Computed values

[LDA] β-Cr2N, (10-10) slab, 4.1 Å film (remark: doubtful: it includes the strain energy of another functional's geometry): surface energy = 3.2 J/m2
[HISS] Sc4GaGeC2 (space group P-6m2), (11-20) surface, 6.5 Å film: work function = 2.6 eV
[PBEsol] Ru4AuAl5 (space group P4/mmm, tetragonal): density of states within about 0.2 eV of the Fermi level = 0.541 states/eV per atom
[PET-OMAD-S (machine-learned potential)] HfTiTe4 (space group Imma, orthorhombic) (remark: without LO-TO splitting): top optical phonon = 237 cm-1